Calculated properties

We ran r2SCAN on dissolved Ca in TiB$_{2}$ [P6/mmm, No. 191] (chemical-potential range limited by precipitation of the pure elements or by vacancies forming spontaneously, without other compounds as competing phases) (remark: this method missed its lab check; may not be converged with the cell's size; this route is in doubt) and found that its activation energy for Ti-vacancy-mediated diffusion at equilibrium under Ti-rich conditions, referenced to the most stable site is 11.31 eV and its B-rich equilibrium activation enthalpy of diffusion via V_Ti, with its most stable site as the zero of energy is 7.94 eV.